DFT results

ScIn9 intermetallic (C2/m) by DFT-r2SCAN => cell volume per atom 25.0 Å3/atom
lutetium aluminum oxide (LuAlO3) (C2/c) by DFT-HSE06 => cell volume per atom 12.3 Å3/atom